Q: What does PET-OMAD-S (machine-learned potential) give for MgZnSSe [No. 160]?
A: The atomic volume is 18.0 Å3/atom.